{"compound": "reaction AlCl2(OCH2CF3)(g) + e⁻ → AlCl2⁺(g) + OCH2CF3⁻(g) + e⁻", "method": "PBE0-D3(BJ)//ωB97X-D3(BJ)", "remark": "not checked against measurements", "thermodynamic threshold energy at 0 K [eV]": 10.34}
{"compound": "gas-phase dissociative ionization e⁻ + Ir(EtCp)(CO)2 → Ir(CO)2 + EtCp⁺ + 2 e⁻", "method": "PBE0-D3(BJ)//ωB97X-D3(BJ)", "remark": "not checked against measurements; a ground state's spin is unsure", "thermodynamic threshold energy at 0 K [eV]": 11.96}
{"compound": "gas-phase dissociative ionization e⁻ + BH2(tBu) → BH2⁺ + tBu + 2 e⁻", "method": "B2GP-PLYP-D3(BJ)//ωB97X-D3(BJ)", "remark": "not checked against measurements", "thermodynamic threshold energy at 0 K [eV]": 12.18}
{"compound": "dissociative ionization of gaseous AlCl2(OSiH3) by electron impact to give AlCl2, rearranged SiH3O⁺ and 2 outgoing electrons", "method": "PBE0-D3(BJ)//ωB97X-D3(BJ)", "remark": "not checked against measurements", "thermodynamic threshold energy at 0 K [eV]": 11.70}
{"compound": "the gas-phase dissociative ionization e⁻ + RhHCl → RhH + Cl⁺ + 2 e⁻", "method": "CCSD(T)//ωB97X-D3(BJ)", "remark": "not checked against measurements", "thermodynamic threshold energy at 0 K [eV]": 16.09}
{"compound": "gas-phase dissociative ionization e⁻ + SiMe2(NC4H8) → SiMe(NC4H8) + CH3⁺ + 2 e⁻", "system": "ligand: pyrrolidino", "method": "CCSD(T)//ωB97X-D3(BJ)", "remark": "not checked against measurements", "thermodynamic threshold energy at 0 K [eV]": 11.79}
{"compound": "ion-pair production of [Mn(CO)5]⁺ and [Mn(CO)5]⁻ from Mn2(CO)10 by electron impact in the gas phase", "method": "PBE0-D3(BJ)//ωB97X-D3(BJ)", "remark": "not checked against measurements", "thermodynamic threshold energy at 0 K [eV]": 6.69}
{"compound": "Cl⁺ fragment ion production via e⁻ + GeCl2(NH2) → GeCl(NH2) + Cl⁺ + 2e⁻ in the gas phase", "method": "CCSD(T)//ωB97X-D3(BJ)", "remark": "not checked against measurements", "thermodynamic threshold energy at 0 K [eV]": 14.77}
{"compound": "electron-impact ion-pair formation from gas-phase TaHCl4 giving TaCl4⁺ and H⁻", "method": "CCSD(T)//ωB97X-D3(BJ)", "remark": "not checked against measurements", "thermodynamic threshold energy at 0 K [eV]": 8.90}
{"compound": "the gas-phase dissociative electron attachment e⁻ + GeCl3(SMe) → GeCl2(SMe) + Cl⁻", "method": "PBE0-D3(BJ)//ωB97X-D3(BJ)", "remark": "not checked against measurements", "thermodynamic threshold energy at 0 K [eV]": 0.20}
{"compound": "the gas-phase dissociative electron attachment e⁻ + TiCl3(NEtMe) → TiCl2(NEtMe)⁻ + Cl", "method": "B2GP-PLYP-D3(BJ)//ωB97X-D3(BJ)", "remark": "not checked against measurements", "thermodynamic threshold energy at 0 K [eV]": 3.25}
{"compound": "the gas-phase dissociative ionization e⁻ + ReOCl2 → ReCl2 + O⁺ + 2 e⁻", "method": "PBE0-D3(BJ)//ωB97X-D3(BJ)", "remark": "not checked against measurements", "thermodynamic threshold energy at 0 K [eV]": 20.11}
{"compound": "AlCl2⁻ formation from gaseous Al(SiH3)Cl2 by electron-induced dipolar dissociation with loss of SiH3⁺", "method": "B2GP-PLYP-D3(BJ)//ωB97X-D3(BJ)", "remark": "not checked against measurements", "thermodynamic threshold energy at 0 K [eV]": 8.74}
{"compound": "gas-phase dissociative ionization e⁻ + Ta(NtBu)(NEt2)3 → Ta(NtBu)(NEt2)2 + NEt2⁺ (rearranged) + 2 e⁻", "method": "r²SCAN-D4//ωB97X-D3(BJ)", "remark": "not checked against measurements", "thermodynamic threshold energy at 0 K [eV]": 8.97}
{"compound": "gas-phase dissociative ionization e⁻ + InCl(OEt) → In(OEt) + Cl⁺ + 2 e⁻", "method": "B2GP-PLYP-D3(BJ)//ωB97X-D3(BJ)", "remark": "not checked against measurements", "thermodynamic threshold energy at 0 K [eV]": 14.83}
{"compound": "the gas-phase dissociative ionization e⁻ + Me2S → SMe + CH3⁺ + 2 e⁻", "system": "parent molecule: dimethyl sulfide", "method": "B2GP-PLYP-D3(BJ)//ωB97X-D3(BJ)", "remark": "not checked against measurements", "thermodynamic threshold energy at 0 K [eV]": 12.76}